Task: estimate the r2SCAN result for langasite-type Sr3Al3Si2NbO14.
Answer: calculated band gap 4.51 eV

Task: estimate the SCAN0 result for GaIn5P3Sb3 [Pmm2, No. 25] (remark: doubtful: the step to a band edge, which was taken from another method's bands, may not hold here).
Answer: calculated band gap 0.61 eV

Task: estimate the HSE06 result for Mg2Hg3SeSTe3 [C2221, No. 20].
Answer: calculated band gap 1.03 eV

Q: What does HSE06 give for MgHg2Be2Te5 [Imm2, No. 44]?
A: The calculated band gap is 1.37 eV.

Task: estimate the r2SCAN result for In7N2P2Sb3 [R3m].
Answer: calculated band gap 0.00 eV

Q: What does MGGAC give for LaFe2Pb [P63/mmc]?
A: The calculated band gap is 0.00 eV.

Task: estimate the PBEsol+DMFT result for Rb2CrCl2Br2 [I4/mmm, No. 139].
Answer: calculated band gap 0.23 eV

Q: What does HSE12 give for FeCo4Ni8 [C2/m, No. 12]?
A: The calculated band gap is 0.00 eV.

Task: estimate the SCAN+rVV10 result for ScVTa2O8 [P2, No. 3].
Answer: calculated band gap 0.93 eV

Task: estimate the HSE06 result for KLuTe4 [P4/nbm, No. 125].
Answer: calculated band gap 0.39 eV

Q: What does LDA give for Ru4Co2PtNi [Amm2, No. 38]?
A: The calculated band gap is 0.00 eV.

Q: What does PBEsol+DMFT give for Co3Si2 [R-3m, No. 166]?
A: The calculated band gap is 0.00 eV.